Simulation summary

## tetragonal InBN2 in P-4m2, +1.5% biaxial strain in the (110) plane
r2SCAN+rVV10 results
elastic strain energy: 4.918 meV per atom
mean in-plane stress σ∥ (positive = tensile): 5.293 GPa

## triclinic Ge4RuP4 in P1, -1.5% biaxial strain in the (001) plane
LDA results
computed band gap: 1.0 eV

## InAl3Sb3As in R3m
SCAN results
remark: doubtful: it includes the strain energy of another functional's geometry
formation energy from the elements: -0.2 eV atom⁻¹

## tetragonal AlBP2 in P-4m2, -1% uniaxial strain along [110]
r2SCAN results
average strain perpendicular to the loading direction: 0.276 %

## rhombohedral WLu3Y3O12 in R3
r2SCAN results
computed band gap: 3.2 eV

## WNi3Mg2 in P4/mmm
PBEsol results
elastic constant C33: 168.6 GPa
elastic constant C44: 99.28 GPa
Voigt-Reuss-Hill Poisson ratio ν_VRH: 0.278
polycrystalline longitudinal sound velocity: 5.199 km/s
transverse wave speed cT in a polycrystalline solid: 2.884 km/s
Debye temperature ΘD from the average sound velocity: 403.6 K

## trigonal Mn2EuAs2 in P-3m1
vdW-DF-cx+U results
remark: not the ground state
net spin moment: 2.3 μ_B/atom

## Ce2Ru2Zn in Immm
HSE06 results
V/N: 19 A^3/atom